DFT results

compound  system  theory  remark  result
Mo (110), bare  reaction C2H5O* + H2O → EtOH + OH* at a full inhibitor layer of ethanol (bound by EtOH → C2H5O* + ½ H2; 5.9 per nm²), 1.54 nm² surface unit cell, gas-phase pressure of 10 Pa  transition-state theory on optB88-vdW//r2SCAN+rVV10  r2SCAN+rVV10 missed its lab check on layers' densities and losses; a barrierless path may exist; the reference surface relaxed to a lower form  log kb (base 10, backward reaction, s⁻¹) at 250 °C 12.6; log10 of the reactive sticking coefficient at 250 °C -2.0
bare W(110)  reaction Mo(NMe2)4 → C8H23MoN4* + H* (by C-H scission; Mo(NMe2)4 = tetrakis(dimethylamido)molybdenum) at a full inhibitor layer of acetylacetone (enol) (bound by Hacac → C5H7O2* + ½ H2; 2.7 per nm²), 1.48 nm² cell, gas at 10 Pa  transition-state theory on r2SCAN+rVV10  not checked against measurements; a product has no bond to the surface, and might desorb; with estimated vibrations  log kb (base 10, backward reaction, s⁻¹) at 250 °C 0.1
Ru (0001), bare  reaction Hf(MeCp)2Me(OMe) → C14H19HfO* + H* (by C-H scission; Hf(MeCp)2Me(OMe) = methoxo(methyl)bis(methylcyclopentadienyl)hafnium) at a full inhibitor layer of butanal (bound by butanal → C4H7O* + ½ H2; 3.8 per nm²), 1.57 nm² surface unit cell, gas-phase pressure of 10 Pa  transition-state theory on rev-vdW-DF2//r2SCAN+rVV10  not checked against measurements; a product has no bond to the surface, and might desorb; the inhibitors move aside, over an unknown barrier; with estimated vibrations  log kb (base 10, backward reaction, s⁻¹) at 250 °C 10.2
a-HfO₂ with a surface OH coverage of 6.7 per nm²  reaction Hf(NEtMe)4 → HfC12H32N4(H)* (in which the surface's O-H bond parts, with what it took from the surface in brackets; Hf(NEtMe)4 = tetrakis(ethylmethylamido)hafnium) at a full inhibitor layer of acetic acid (bound by AcOH + OH* → C2H3O2* + H2O; 6.7 per nm²), less one molecule per cell,, 1.19 nm² surface unit cell, gas-phase pressure of 10 Pa  transition-state theory on rev-vdW-DF2//r2SCAN+rVV10  not checked against measurements; one patch of a glass that a learned potential made; with estimated vibrations  log kb (base 10, backward reaction, s⁻¹) at 250 °C -1.9
Cu (111), bare  reaction HexSH → C6H13S* + H* (by S-H scission; HexSH = hexanethiol), 0.88 nm² surface unit cell, gas-phase pressure of 10 Pa  transition-state theory on optB88-vdW//r2SCAN+rVV10  r2SCAN+rVV10 missed its lab check on sticking probabilities  log kb (base 10, backward reaction, s⁻¹) at 250 °C 4.6; log10 of the reactive sticking coefficient at 250 °C 0.0
bare TiN(100)  reaction [C4H9S]* + MoF6 → F* + [C4H9S]MoF5* at a full inhibitor layer of butanethiol (bound by BuSH → C4H9S* + ½ H2; 5.6 per nm²), 1.78 nm² cell, gas at 10 Pa  transition-state theory on optB88-vdW//r2SCAN+rVV10  not checked against measurements; from a constrained structure, not a true saddle; in the adsorbed product the ligand only bridges to the surface; other bonds change too; the reference layer relaxed to a lower form; the top may be a constrained point on the way into the layer; with estimated vibrations  log kb (base 10, backward reaction, s⁻¹) at 400 °C -0.5
a-Si₃N₄ with an areal density of 4.3 per nm² for NH₂ and 4.3 per nm² for NH  reaction NH2* + OctPO3H2 → C8H18O3P* + NH3 (OctPO3H2 = octylphosphonic acid), 2.33 nm² surface unit cell, gas-phase pressure of 10 Pa  transition-state theory on r2SCAN+rVV10  this method missed its lab check on sticking probabilities; its edge-sharing tetrahedra may be unusually reactive; one patch of a glass that a learned potential made; other bonds change too; the slab has a lower form; with estimated vibrations  log kb (base 10, backward reaction, s⁻¹) at 250 °C 3.6
Cu₂O(100) with 5.6×10¹⁴ cm⁻² bridging OH (copper native oxide model)  reaction O-H* + MoO2Br2 → O-MoO2Br* + HBr, 1.43 nm² surface unit cell, gas-phase pressure of 10 Pa  transition-state theory on rev-vdW-DF2//r2SCAN+rVV10  this method missed its lab check on sticking probabilities; the path was followed in a higher electronic state  log kb (base 10, backward reaction, s⁻¹) at 250 °C 7.2; log10 of the reactive sticking coefficient at 250 °C -2.0
a-Al₂O₃ with a surface OH coverage of 7.2 per nm²  reaction [C6H6N]* + MoOF4 → F* + [C6H6N]MoOF3 at a full inhibitor layer of aniline (bound by aniline + OH* → C6H6N* + H2O; 4.5 per nm²), less one molecule per cell,, 1.11 nm² surface unit cell, gas-phase pressure of 10 Pa  transition-state theory on HSE06-D3(BJ)//r2SCAN+rVV10  not checked against measurements; from a constrained structure, not a true saddle; in the adsorbed product the ligand only bridges to the surface; its electronic state is in doubt; one patch of a glass that a learned potential made; the slab has a lower form; with estimated vibrations  log kb (base 10, backward reaction, s⁻¹) at 400 °C 11.5